PET-OMAD-S+D3(BJ) (machine-learned potential) run on tetragonal BeZnTe2 in P-4m2 finished: atomic volume = 24.1 Å³ per atom